Simulation summary

compound & symmetry & theory & specific surface energy [J/m^2] \\
\hline
trigonal ReAu$_{11}$Bi$_{6}$Sb$_{12}$Te$_{6}$(20$\bar{2}$1) surface & P$\bar{3}$, trigonal & r2SCAN meta-GGA & 0.45 \\